DFT results

* Ba₂PN₃(001) (P1̄), 18.8 Å film: LDA ionization energy 2.86 eV